{"formula": "magnesium cobalt sulfide", "sg": "Fd-3m, no. 227", "case": "iodine dopant on a sulfur site, site fraction 1/16", "xc": "MACE-MPA-0 (machine-learned potential)", "substitution energy [eV]": 1.2}
{"formula": "SrAl4", "sg": "I4/mmm, no. 139", "case": "zirconium dopant on a strontium site, site fraction 1/5", "xc": "PET-OMat-S (machine-learned potential)", "substitution energy [eV]": 1.7}
{"formula": "TiNiSi4", "sg": "R-3m", "case": "Pd substituting for Ni, 1 in 4", "xc": "PET-OMat-S (machine-learned potential)", "substitution energy [eV]": 0.6}
{"formula": "RbCsPtI6", "sg": "F-43m, no. 216", "case": "strontium dopant on a rubidium site, site fraction 1/4", "xc": "rev-vdW-DF2", "remark": "doubtful", "substitution energy [eV]": -1.1}
{"formula": "GeSi2", "sg": "P3m1, no. 156", "case": "arsenic dopant on a silicon site (site 1 of 8), site fraction 1/32", "xc": "DFT-LDA", "substitution energy [eV]": 0.4}
{"formula": "ZrMoS4", "sg": "P-6m2, no. 187", "case": "bismuth dopant on a molybdenum site, site fraction 1/4", "xc": "rev-vdW-DF2", "substitution energy [eV]": 3.7}
{"formula": "ZrTi3N4", "sg": "Pm-3m", "case": "Mo substituting for Zr, 1 in 4", "xc": "DFT (r2SCAN)", "substitution energy [eV]": 2.8}
{"formula": "ZrO2", "sg": "P42/nmc", "case": "F substituting for O, 1 in 16", "xc": "DFT-LDA", "remark": "doubtful: it includes the strain energy of another functional's geometry", "substitution energy [eV]": 1.6}
{"formula": "ordered In0.5Sc0.5N", "sg": "Cm, no. 8", "case": "carbon dopant on a nitrogen site (site 2 of 6), site fraction 1/18", "xc": "MACE-MPA-0 (machine-learned potential)", "substitution energy [eV]": 2.2}
{"formula": "baddeleyite-type TaNO", "case": "molybdenum dopant on a tantalum site, site fraction 1/8", "xc": "r2SCAN+rVV10", "remark": "doubtful: it includes the strain energy of another functional's geometry", "substitution energy [eV]": 3.4}
{"formula": "ordered Hf0.25Ti0.75Si", "sg": "Pm, no. 6", "case": "scandium dopant on a hafnium site, site fraction 1/4", "xc": "AM05", "remark": "doubtful: it includes the strain energy of another functional's geometry", "substitution energy [eV]": 0.1}
{"formula": "hexagonal LiO", "sg": "P63/mmc", "case": "F substituting for O, 1 in 16", "xc": "DFT (PBE)", "remark": "doubtful", "substitution energy [eV]": -1.9}